Simulation summary

r²SCAN run on PtCaGe (No. 44) finished: states at Fermi level with spin-orbit coupling = 0.33 per eV per atom
r2SCAN+rVV10 run on EuScSb (I4/mmm) finished: states at Fermi level with spin-orbit coupling = 0.89 per eV per atom
r2SCAN+rVV10 run on TlNa6Br8 (No. 225) finished: states at Fermi level with spin-orbit coupling = 0.11 per eV per atom
r²SCAN run on NbHfSb (No. 139) finished: states at Fermi level with spin-orbit coupling = 0.51 per eV per atom
r²SCAN run on ZnIrSc (No. 63) finished: states at Fermi level with spin-orbit coupling = 0.54 per eV per atom, cohesive energy with spin-orbit coupling = 4.70 eV/atom
r²SCAN run on Hf2BSe (No. 166) finished: states at Fermi level with spin-orbit coupling = 0.30 per eV per atom
r2SCAN+U run on TaNiSr2O6 (No. 225) finished: states at Fermi level with spin-orbit coupling = 0.12 per eV per atom
r2SCAN+rVV10 run on PuCu5Br12 (No. 12) finished: states at Fermi level with spin-orbit coupling = 0.52 per eV per atom
r²SCAN run on Y2Pt4Ge3Si (P-4m2) finished: states at Fermi level with spin-orbit coupling = 0.46 per eV per atom
r2SCAN+rVV10 run on LaSr3Ba2Te6 (No. 12) finished: states at Fermi level with spin-orbit coupling = 0.26 per eV per atom
r²SCAN run on Zn2Pt3Hf3 (No. 193) finished: states at Fermi level with spin-orbit coupling = 0.55 per eV per atom, cohesive energy with spin-orbit coupling = 5.48 eV/atom
r2SCAN+rVV10 run on TlAmS2 (R-3m) finished: states at Fermi level with spin-orbit coupling = 0.49 per eV per atom
r²SCAN run on Sn6Pd5Mg4 (No. 160) finished: states at Fermi level with spin-orbit coupling = 0.39 per eV per atom
r²SCAN run on Zr2Hf5Sc (No. 42) finished: states at Fermi level with spin-orbit coupling = 0.63 per eV per atom, cohesive energy with spin-orbit coupling = 5.66 eV/atom
r²SCAN run on In3Pt12Nb (No. 123) finished: states at Fermi level with spin-orbit coupling = 0.47 per eV per atom
r2SCAN+rVV10 run on Zn2SiTe4 (No. 111) finished: states at Fermi level with spin-orbit coupling = 0.007 per eV per atom